Simulation summary

Calculations on an In atom (bonded to 5 O; 3.16 Å from the defect) at an O vacancy holding one H (charge -1; as H on metal; the missing O was bonded to 4 In; nearest metals In at 2.0 Å, In at 2.5 Å, In at 2.5 Å, Ga at 2.7 Å and In at 3.2 Å) in a-InGaZnO (In:Ga:Zn = 10:1:1) with LAK on r2SCAN geometries (remark: such values missed their lab check, which had only other elements; a learned potential made the glass; it may ionize in a larger cell; metals trap two of the electrons, and in HSE06 such forms are almost never as stable as charge +1; includes a lasting rearrangement of the glass) yield a quadrupole coupling C_Q of ¹¹⁵In of 318 MHz.

With r2SCAN, we obtain for an In atom (bonded to 6 O; 2.81 Å from the defect) at interstitial H (charge -1; as a hydroxyl; nearest metals Ga at 2.6 Å, In at 2.7 Å, In at 2.8 Å, In at 3.0 Å and In at 3.4 Å) in a-InGaZnO (In:Ga:Zn = 3:2:1) (remark: such values missed their lab check, which had only other elements; a learned potential made the glass; it may ionize in a larger cell; metals trap two of the electrons, and in HSE06 such forms are almost never as stable as charge +1) a quadrupole coupling C_Q of ¹¹⁵In of 248 MHz and a field-gradient asymmetry η of 0.65.

With HSE06 on r2SCAN geometries, we obtain for an In atom (bonded to 5 O; to 6 O without the defect; 2.98 Å from the defect) at interstitial H (charge -1; as a hydroxyl; nearest metals In at 2.6 Å, In at 3.0 Å, In at 3.0 Å, In at 3.3 Å and In at 3.3 Å) in indium zinc oxide (amorphous, 5 In per 1 Zn) (remark: such values missed their lab check, which had only other elements; a learned potential made the glass; the structure isn't a minimum in HSE06; it may ionize in a larger cell; metals trap two of the electrons, and in HSE06 such forms are almost never as stable as charge +1; includes a lasting rearrangement of the glass) a quadrupole coupling C_Q of ¹¹⁵In of -328 MHz.

With r2SCAN, we obtain for an In atom (bonded to 5 O; 2.45 Å from the defect) at an O vacancy (charge +2; the missing O was bonded to 2 In and 1 Zn; nearest metals In at 2.4 Å, In at 2.4 Å, Zn at 2.7 Å, Zn at 3.0 Å and Zn at 3.4 Å) in amorphous In-Zn oxide (In:Zn = 1:3) (remark: such values missed their lab check, which had only other elements; a learned potential made the glass; the sign means little, as η is near 1) a quadrupole coupling C_Q of ¹¹⁵In of 222 MHz and a field-gradient asymmetry η of 0.90.

With HSE06 on r2SCAN geometries, we obtain for an In atom (bonded to 6 O; 3.62 Å from the defect) at an O vacancy with one H 2.7 Å away (charge -1; as H on metal; the missing O was bonded to 1 In and 2 Ga; the metals nearest to the vacant site are Ga at 0.8 Å, In at 2.3 Å, Ga at 2.8 Å, Ga at 3.2 Å and Ga at 3.5 Å) in amorphous In-Ga oxide (In:Ga = 1:2) (remark: such values missed their lab check, which had only other elements; a learned potential made the glass; metals trap two of the electrons, and in HSE06 such forms are almost never as stable as charge +1) a quadrupole coupling C_Q of ¹¹⁵In of 150 MHz.

With HSE06 on r2SCAN geometries, we obtain for an In atom (bonded to 6 O; 3.69 Å from the defect) at interstitial H (charge +1; as a hydroxyl; nearest metals Ga at 2.5 Å, In at 2.5 Å, In at 2.6 Å, In at 2.6 Å and In at 3.1 Å) in indium gallium oxide (amorphous, 3 In per 1 Ga) (remark: such values missed their lab check, which had only other elements; a learned potential made the glass) a quadrupole coupling C_Q of ¹¹⁵In of 119 MHz.

Calculations on an In atom (bonded to 6 O; 3.62 Å from the defect) at an O vacancy (charge +2; the missing O was bonded to 2 In and 2 Zn; nearest metals Zn at 2.1 Å, In at 2.3 Å, Zn at 2.5 Å, In at 3.0 Å and In at 3.6 Å) in indium zinc oxide (amorphous, 1 In per 1 Zn) with r2SCAN (remark: such values missed their lab check, which had only other elements; a learned potential made the glass; includes a lasting rearrangement of the glass) yield a quadrupole coupling C_Q of ¹¹⁵In of 219 MHz and a field-gradient asymmetry η of 0.69.

With r2SCAN, we obtain for an In atom (bonded to 4 O at 1.99 to 2.10 Å) in a-InGaZnO (In:Ga:Zn = 2:1:2) (melt-quench model no. 7, without defects) (remark: such values missed their lab check, which had only other elements; a learned potential made the glass) a quadrupole coupling C_Q of ¹¹⁵In of -296 MHz and a field-gradient asymmetry η of 0.55.

With HSE06 on r2SCAN geometries, we obtain for an In atom (bonded to 6 O; 3.56 Å from the defect) at an O vacancy (charge +2; the missing O was bonded to 1 Ga and 2 Zn; nearest metals Ga at 2.2 Å, Zn at 2.4 Å, Zn at 2.6 Å, Ga at 3.2 Å and Ga at 3.5 Å) in a-InGaZnO (In:Ga:Zn = 1:4:1) (remark: such values missed their lab check, which had only other elements; a learned potential made the glass; includes a lasting rearrangement of the glass) a quadrupole coupling C_Q of ¹¹⁵In of -165 MHz.

Calculations on an In atom (bonded to 5 O; 3.68 Å from the defect) at interstitial H (charge +1; as a hydroxyl; nearest metals In at 2.6 Å, Zn at 2.6 Å, In at 2.7 Å, In at 2.7 Å and In at 3.0 Å) in amorphous In-Zn oxide (In:Zn = 2:1) with r2SCAN (remark: such values missed their lab check, which had only other elements; a learned potential made the glass; includes a lasting rearrangement of the glass) yield a quadrupole coupling C_Q of ¹¹⁵In of 189 MHz and a field-gradient asymmetry η of 0.60.

With r2SCAN, we obtain for an In atom (neighbours O at 2.07, 2.11, 2.30, 2.30 and 2.55 Å; H at 1.76 Å; nearest metal In at 3.03 Å; 1.76 Å from the defect) at an O vacancy holding one H (charge -1; as H on metal; the missing O was bonded to 2 In and 1 Ga; nearest metals In at 1.6 Å, Ga at 1.8 Å, In at 2.2 Å, In at 3.5 Å and In at 3.5 Å) in indium gallium oxide (amorphous, 2 In per 1 Ga) (remark: such values missed their lab check, which had only other elements; a learned potential made the glass; it may ionize in a larger cell; metals trap two of the electrons, and in HSE06 such forms are almost never as stable as charge +1) a quadrupole coupling C_Q of ¹¹⁵In of -438 MHz and a field-gradient asymmetry η of 0.68.

Calculations on an In atom (bonded to 6 O; 3.79 Å from the defect) at an O vacancy (charge 0; the missing O was bonded to 3 In; nearest metals In at 1.5 Å, In at 2.3 Å, In at 2.8 Å, In at 3.8 Å and In at 3.9 Å) in a-InGaZnO (In:Ga:Zn = 4:1:1) with HSE06 on r2SCAN geometries (remark: such values missed their lab check, which had only other elements; a learned potential made the glass; includes a lasting rearrangement of the glass; the sign means little, as η is near 1) yield a quadrupole coupling C_Q of ¹¹⁵In of 202 MHz.